NF$_3$ + bare siloxane-terminated α-quartz SiO$_2$(0001) system, associative (non-dissociative) adsorption at 0.70 nm⁻² by r²SCAN+rVV10 (remark: not checked against measurements) -> adsorption energy E$_{ads}$ (negative = exothermic) -0.20 eV